DFT results

TiAuZn2 (110) [Fm-3m, No. 225], 6.6 Å thick film
functional: GGA-PBEsol
DOS within ~0.2 eV of EF: 0.757 states/eV per atom

MoRh4 [I4/m], (110) surface, 8.5 Å film
functional: optB86b-vdW
DOS within ~0.2 eV of EF: 1.287 states/eV per atom

CaMg6Y2 (10-10) [P6/mmm, No. 191], 15.6 Å thick film
functional: rVV10
DOS within ~0.2 eV of EF: 1.158 states/eV per atom

AgMnSe2 (10-10) [P-3m1, No. 164], 13.0 Å thick film
functional: r²SCAN
DOS within ~0.2 eV of EF: 0.317 states/eV per atom
spin polarisation near the Fermi level: 98.43 %
largest single-site spin moment (m_max): 4.163 μB

CaMgSb (100) [I4/mmm, No. 139], 8.8 Å thick film
functional: MS-PBEl
DOS within ~0.2 eV of EF: 0.316 states/eV per atom

La2Pd2Sn, slab model of the (100) surface, thickness t ≈ 12 Å (ordered-cell indices), Sm substitution at the outermost La sites
functional: GGA-PBEsol
DOS within ~0.2 eV of EF: 1.713 states/eV per atom
spin polarisation near the Fermi level: 71.86 %
largest single-site spin moment (m_max): 5.677 μB

PdNb2Te6 [C2/m, No. 12], nanosheet, 1L
functional: optB88-vdW
DOS within ~0.2 eV of EF: 0.288 states/eV per atom

Hf5TaFe4 (110) [P4/mmm, No. 123], 8.8 Å thick film
functional: BEEF-vdW
DOS within ~0.2 eV of EF: 0.926 states/eV per atom

CaIrIn4 (001) [Pmma, No. 51], 7.4 Å thick film
functional: r2SCAN+SOC
DOS within ~0.2 eV of EF: 0.803 states/eV per atom

Ti2TaNb8 [C2/m], (100) surface, 11.6 Å film
functional: BEEF-vdW
DOS within ~0.2 eV of EF: 1.477 states/eV per atom

Fe4Pt3Pd2 (001) [C2/m, No. 12], 23.0 Å thick film
functional: r²SCAN
DOS within ~0.2 eV of EF: 0.664 states/eV per atom
spin polarisation near the Fermi level: -59.66 %
largest single-site spin moment (m_max): 3.485 μB

CaAg4Zn2 [I4/mmm, No. 139]
functional: HISS
DOS within ~0.2 eV of EF: 0.279 states/eV per atom